Calculated properties

At the LAK on r2SCAN geometries level, an O atom (bonded to 1 Ga and 2 Zn at 1.79 to 1.94 Å) (the higher in coupling of 2 such) in amorphous 3:1:1 indium-gallium-zinc oxide (pristine, quenched model 4) (remark: such values missed their lab check; a learned potential made the glass; the sign means little, as η is near 1) shows a ¹⁷O C_Q of 4.51 MHz.

At the PBE0-D3(BJ)/SMD//B3LYP-D4 level, the aqueous cleavage of the Y-O bond of YF2(H2O)-OY(OH)2(H2O) (a cluster model of Y2O3) by F⁻ (3 further explicit waters, etchant at 1 mol/L, a path on which the metal first binds the new group) (remark: this method missed its lab check; includes the metal's uptake of water; the metal may hold too few waters; forms with a further bridge, which can be much lower, were left out) shows a G_rel of the reactant complex (RC) at 25 °C, with the infinitely separated reactants set to zero of -51.7 kJ mol⁻¹, a Gibbs free energy change at 25 °C from the separated reactants to transition state 1 (Y-F bond-forming step) of -25.1 kJ mol⁻¹, a relative Gibbs energy of intermediate 1 (bond intact, new group other than H2O on the metal center, 25 °C, separated reactants = 0) of -67.1 kJ mol⁻¹, a G_rel of the 2nd TS (2 H transfers, T = 25 °C, zero at isolated reactants) of -33.2 kJ mol⁻¹, a relative Gibbs energy ΔG of INT2 (bond uncleaved, incoming non-water group bound to the metal, 25 °C, separated reactants as zero) of -32.5 kJ mol⁻¹ and a ΔG‡ for Y-O bond cleavage via TS3 measured from the separated reactants at 25 °C of -28.4 kJ mol⁻¹.

At the r2SCAN+rVV10 level, HCl-dosed-and-adsorbed Si(100)(2×1)-H (one H atop each dimer atom, 5.1 HCl taken up per nm²) (periodic surface cell, 1.18 nm² in area) (remark: a rebuilt layer, which a real surface needn't reach) shows a N_broken (back bonds, per cell) of 7.

At the HSE06 on r2SCAN geometries level, an O atom (bonded to 2 In and 1 Ga; 3.80 Å from the defect) at an O vacancy holding two H (charge +2; as one H on metal and a hydroxyl; the missing O was bonded to 4 In; nearest metals In at 2.1 Å, In at 2.2 Å, In at 2.3 Å, In at 2.3 Å and In at 3.4 Å) in amorphous 10:1:1 indium-gallium-zinc oxide (remark: such values missed their lab check; a learned potential made the glass; the sign means little, as η is near 1) shows a ¹⁷O C_Q of 4.16 MHz.

At the transition-state theory on HSE06-D3(BJ)//r2SCAN+rVV10 level, the reaction [C4H9S]* + Hf(NEtMe)4 → NEtMe* + [C4H9S]Hf(NEtMe)3 (Hf(NEtMe)4 = tetrakis(ethylmethylamido)hafnium) at a full inhibitor layer of butanethiol (bound by BuSH + OH* → C4H9S* + H2O; 3.3 per nm²), less one molecule per cell, on amorphous HfO2 surface bearing 6.7 OH groups per nm² (1.19 nm² supercell, gas pressure 10 Pa) (remark: not checked against measurements; an unconfirmed saddle; one patch of a glass that a learned potential made; with estimated vibrations) shows a log10[k(250 °C)/s⁻¹] for the adsorbed precursor state reacting of -4.4.

According to harmonic transition-state theory on RPBE//rev-vdW-DF2, H loss from adsorbed SiH3N(C(CH3)(NCH(CH3)2))(CH(CH3)2) to give SiH2N(C(CH3)(NCH(CH3)2))(CH(CH3)2)* and H* on the Si termination of CoSi2(111) (remark: the reactant is unbound in this method, so this means little) has a log10 k_fwd (s⁻¹) at 200 °C of 6.9, a log10 k_fwd (s⁻¹) at 300 °C of 7.7 and a log10 k_fwd (s⁻¹) at 400 °C of 8.4.

According to transition-state theory on rev-vdW-DF2//r2SCAN+rVV10, the reaction O-[C4H12NSi]* + Hf(NMe2)4 → O-Hf(NMe2)3* + [C4H12NSi]NMe2 (Hf(NMe2)4 = tetrakis(dimethylamido)hafnium) at a full inhibitor layer of bis(dimethylamino)dimethylsilane (bound by SiMe2(NMe2)2 + H* → SiC4H12N* + C2H7N; 1.4 per nm²) on Cu2O(100) with a bridging OH density of 5.6 nm⁻², as a model of the native oxide on Cu (1.43 nm² supercell, gas pressure 10 Pa) (remark: not checked against measurements; a higher saddle may lie on the way; an unconfirmed saddle; other bonds change too; with estimated vibrations) has a log10(r_net / s⁻¹) per site at 150 °C, competing reactions neglected of -18.6, a log10(r_net / s⁻¹) per site at 250 °C, competing reactions neglected of -16.1 and a log10(r_net / s⁻¹) per site at 350 °C, competing reactions neglected of -14.4.

According to scalar-relativistic r2SCAN, a single gas-phase pair of neutral Ar and V atoms (energies in the center-of-mass system, collision at zero impact parameter, lowest state found) (remark: not checked against measurements) has a closest-approach distance at 1000 eV of 0.4759 Å and a closest-approach distance at 3000 eV of 0.314 Å.

According to r2SCAN+rVV10, the reaction O-H* + AlEt3 → O-AlEt2* + C2H6 (first ligand exchange) on hydroxylated (0001) surface of α-Al2O3 with a bridging OH density of 15.3 nm⁻² (slab model with a 1.37 nm² lateral cell) has an interatomic distance of the newly created Al-O bond in the reaction product of 1.77 Å.

According to PBE0-D3(BJ), the gas-phase reaction NbCl4 → NbCl3 + Cl (remark: not checked against measurements) has a bond dissociation enthalpy at 298 K of 402.4 kJ mol⁻¹ and an entropy of reaction at 298 K and 1 bar of 142 J/(mol K).

At the r2SCAN+rVV10 level, the removal of one surface atom as TiF(g) on TiN (100) surface, bare before adsorption, with 22.4 × 10¹⁴ F atoms/cm² adsorbed (periodic surface cell, 0.71 nm² in area) (remark: not checked against measurements; a rebuilt layer, which a real surface needn't reach; an upper bound; the slab may be too thin) shows an E_rem, lowest value among the sites found, any ligands sourced from the surface of 8.35 eV.

According to ωB97M(2) with measured sublimation enthalpies and rev-vdW-DF2's formation energy of the solid, the reaction Co(iPr-dad)2(g) + SiH4(g) → CoSi(s) + 2 CH3CH(CH3)NCCHNC(CH3)CH3(g) + 4 H2(g) (iPr-dad: 1,4-diisopropyl-1,4-diazabutadiene) (remark: the same calculation in ωB97M-V missed its lab check) has a ΔH_rxn(298 K) of 2.49 eV.

At the rev-vdW-DF2 with HSE06 band edges level, B on the C site (B_C) in 3C-carborundum (each chemical potential set to the energy per atom of the pure element) (remark: not checked against measurements) shows a defect formation energy with E_F halfway between the VBM and CBM of 2.22 eV and a preferred defect charge q with the electron chemical potential at mid-gap of -1 e.

At the RPBE + transition-state theory with a kT/h prefactor level, V_O defect in the interface region of a-Al2O3 on a-In3GaZn2O8 (0.6 Å into the amorphous In3GaZn2O8 from interface 2, total charge 0, reaction: the O vacancy + H2 → 2 H on its cations) (remark: one path at one site in one model; more than one step, with one saddle converged; the products have a lower arrangement; a lower spin state wasn't relaxed; not checked against measurements) shows a log10(k_rev/s⁻¹) with zero-point energy correction at 125 °C of 3.8 and a log10(k_rev/s⁻¹) with zero-point energy correction at 400 °C of 7.8.

According to r2SCAN, a Ga atom (bonded to 4 O; 2.80 Å from the defect) at interstitial H (charge +1; as a hydroxyl; nearest metals Ga at 2.3 Å, Ga at 2.6 Å, Ga at 2.7 Å, Ga at 2.8 Å and Ga at 2.9 Å) in glassy Ga2O3 (remark: such values missed their lab check; a learned potential made the glass; includes a lasting rearrangement of the glass) has a ⁷¹Ga C_Q of -21.7 MHz and an electric field gradient asymmetry parameter of 0.50.

According to HSE06 + Boltzmann transport with a constant relaxation time, rock-salt scandium monoarsenide (cell and coordinates from the r²SCAN meta-GGA) (remark: the same calculation in r2SCAN missed its lab check on Hall coefficients for a constant mean free path; the mean Hall coefficient's sign depends on the scattering that is assumed) has an ordinary R_H (295 K, B → 0) of 6.71 ×10⁻¹⁰ m³/C.

According to harmonic transition-state theory on rev-vdW-DF2, Cl atom transfer from adsorbed SiHCl3 to the Si-terminated (112) surface of tetragonal WSi2, leaving SiHCl2* (remark: this method missed its lab check on barriers) has a log10 k_fwd (s⁻¹) at 200 °C of 6.5, a log10 k_fwd (s⁻¹) at 300 °C of 7.4, a log10 k_fwd (s⁻¹) at 400 °C of 8.1, a common logarithm of the rate constant of the back reaction in s⁻¹ per site, at 300 °C and unit coverages of -4.4 and a log10 of the fraction of gas-phase collisions with the surface that lead to reaction at 300 °C of -5.4.

At the ωB97M-V/SMD//B3LYP-D4 with 12 explicit outer waters level, the ionization equilibrium ZrF3(OH)(H2O)4 ⇄ H⁺ + ZrF3(OH)2(H2O)⁻ + 2 H2O in aqueous medium (remark: this method missed its lab check; the method's mean absolute error on like measurements is 1.6 log units) shows an acid dissociation constant (pKa) at 25 °C of 5.0 and a standard Gibbs energy of reaction (Δ_rG°) at 25 °C of 28.3 kJ mol⁻¹.

According to B2GP-PLYP-D3(BJ)//ωB97X-D3(BJ), the ion-pair process e⁻ + Co(CO)2(NO) → [Co(CO)(NO)]⁻ + [CO]⁺ + e⁻ (gas phase) (remark: not checked against measurements) has an E_th (thermochemical, 0 K) of 14.12 eV.

At the PBE0-D3(BJ)//ωB97X-D3(BJ) level, the gas-phase reaction Si(CH3)3(OCH3) + SiH(OSiH3)3 → SiH(CH3)3 + Si(OCH3)(OSiH3)3 (second reactant: a molecular model of a hydride; surface modeled: silica) (remark: not checked against measurements) shows a heat of reaction ΔH at 298 K of -14.9 kJ mol⁻¹.

At the ωB97X-D3(BJ) level, gaseous V(OiPr) (name: isopropoxovanadium) shows a zero-point vibrational energy (ZPVE) of 2.666 eV.

According to HSE06 on r2SCAN geometries, an O atom (bonded to 1 In, 2 Ga and 1 Zn; 2.94 Å from the defect) at an O vacancy holding one H (charge -1; as H on metal; the missing O was bonded to 2 In, 1 Ga and 1 Zn; nearest metals Zn at 1.9 Å, Ga at 2.0 Å, In at 2.1 Å, In at 2.4 Å and Ga at 3.4 Å) in amorphous In-Ga-Zn oxide (In:Ga:Zn = 3:1:2) (remark: such values missed their lab check; a learned potential made the glass; it may ionize in a larger cell; metals trap two of the electrons, and in HSE06 such forms are almost never as stable as charge +1) has a ¹⁷O C_Q of 2.64 MHz.

According to optB88-vdW//rev-vdW-DF2, CHCHCHCHCHCH* on Co(0001) (remark: the same calculation in rev-vdW-DF2 missed its lab check) has a formation energy (reference species: CH4(g), H2(g)) of 5.49 eV.

At the r2SCAN on r2SCAN+rVV10 geometries level, Y substituting for Hf paired with an O vacancy at the 180° domain wall on (100) in polar orthorhombic (Pca2₁) Hf0.5Zr0.5O2 (with the tetragonal pattern reversed and the polar layers in register, cations ordered in planes that alternate along c, charge +1, defect at (0, 0, 0) and (0.25, -0.25, 0.25) of the non-polar parent's cell, 3-fold O site, one defect per 51 Å² of wall, wall moving with oxygen crossing the cation plane) (remark: not checked against measurements) shows a DW migration barrier, defect-free, same wall area of 0.105 eV.

According to r2SCAN+rVV10, S replacing one Ge atom in isolated 1L puckered GeS (remark: one charge is never the lowest in HSE06 (negative U); an unsure charge correction; such values missed their lab check) has a trap level E_t − E_v (-/2-) of 1.44 eV, a trap depth E_c − E_t (-/2-) of 0.54 eV and a CTL (-1/-2) w.r.t. vacuum of -3.90 eV.

According to HSE06 ΔSCF on r2SCAN geometries, the nearest metal to an H on metal at an O vacancy holding one H (charge -1; with two electrons trapped on metals) in amorphous 2:1:1 indium-gallium-zinc oxide (remark: not checked against measurements; a learned potential made the glass; most sites may ionize in a larger cell; some sites include a lasting rearrangement of the glass; most sites are probably less stable than at charge +1) has a site-to-site variation (1σ) in the In 3d core-level shift across the 4 sites where the atom in question is In of 0.22 eV and a site-to-site variation (1σ) in the Zn 2p core-level shift across the 6 sites where the atom in question is Zn of 0.16 eV.

According to ωB97M-V//ωB97X-D3(BJ), the gas-phase dissociative electron attachment e⁻ + NHSiMe3 → SiMe3⁻ + NH (parent molecule: trimethylsilylaminyl radical) (remark: not checked against measurements) has an E_th (thermochemical, 0 K) of 3.09 eV.

According to HISS, an O vacancy with added N near the interface of amorphous Al2O3 on amorphous InGaZnO4 (0.6 Å into the amorphous Al2O3 from interface 1) (remark: one site in one model; a metastable level in HSE06; the glass itself may hold the carrier; includes a wider rearrangement of the stack; its depth differs with its charge; the same calculation in HSE06 missed its lab check) has an ε(+2/+1) − E_VBM, a-InGaZnO4 of 2.64 eV.

At the binary-encounter-Bethe (BEB) theory on Hartree-Fock orbitals with an ωB97M-V threshold level, gaseous SiH2I2 (name: diiodosilane) (remark: not checked against measurements) shows a total electron ionization (EI) cross-section maximum of 14.1 Å² and an E(σ_max) for electron-impact ionization of 56 eV.

At the r2SCAN-D4//ωB97X-D3(BJ) level, the gas-phase dissociative ionization e⁻ + SiH(NHMe) → SiH + NHMe⁺ (rearranged) + 2 e⁻ (remark: not checked against measurements) shows an E_th (thermochemical, 0 K) of 10.31 eV.

According to HSE06, a H–H defect pair (H_i–H_i) in rutile titanium(IV) oxide (charge +1, spin 1/2, about C1 symmetry, nucleus: Ti with 6 O at 1.87 to 2.03 Å, 2.87 Å from the atom with the most spin) (remark: hardly checked against measurements for such a metal; this charge is never the stable one; much of the isotropic part may be the PAW potential's error; the orbital term is left out, and may be large) has an isotropic HFCC of titanium-47 of 1.78 MHz.

At the r2SCAN + Boltzmann transport with a constant mean free path level, EuGe2-type CaSi2 in P-3m1 (r2SCAN structure) (remark: not checked against measurements) shows a relative resistivity change in a transverse magnetic field (orbital effect, averaged over three axes, B times mean free path of 100 T nm) of 0.74 %, a relative resistivity change in a transverse magnetic field (orbital effect, averaged over three axes, B times mean free path of 1000 T nm) of 40 %, a longitudinal orbital MR ratio [ρ(B) − ρ(0)]/ρ(0) at Bℓ = 100 T nm, three-axis mean of 0.21 % and a longitudinal orbital MR ratio [ρ(B) − ρ(0)]/ρ(0) at Bℓ = 1000 T nm, three-axis mean of 8.4 %.